Calculated properties

1. abstraction reaction PtCl2(CO)2 + GeH3 → PtCl(CO)2 + GeH3Cl in the gas phase: ωB97X-D3(BJ) Pt–Cl bond distance (reacting bond, first reactant) 2.28 angstrom, Mayer bond index for the Pt-Cl bond that reacts in the first reactant 0.81, Hirshfeld atomic charge on platinum in reactant 1 0.33 e
2. protonolysis reaction Pt(CH3O)Cl(CO)2(g) + CH3OH(g) → Pt(CH3O)2(CO)2(g) + HCl(g): ωB97X-D3(BJ) Pt–Cl bond distance (reacting bond, first reactant) 2.29 angstrom, Mayer bond index for the Pt-Cl bond that reacts in the first reactant 0.80, Hirshfeld atomic charge on platinum in reactant 1 0.37 e, length of the reacting H–O bond in the second reactant 0.96 angstrom, H–O Mayer bond order in the second reactant (reacting bond) 0.98